Calculations on orthorhombic LaAlSe2 [Pmn2_1, No. 31] with RS-DDH+SOC yield a computed energy gap of 1.41 eV.

Calculations on orthorhombic CaPtGe [Imm2, No. 44] (at 4.5 GPa) with HSE06 yield a mean density of states in a window of roughly ±0.2 eV centred on EF of 0.296 states/eV per atom.

Calculations on tetragonal Ag2GaSn [P4/mmm, No. 123] with MACE-MPA-0 (machine-learned potential) yield a volume per atom of 20.4 A^3/atom.

With PET-OMat-S (machine-learned potential), we obtain for rhombohedral B2PSb [R3m, No. 160] a volume per atom of 15.0 A^3/atom.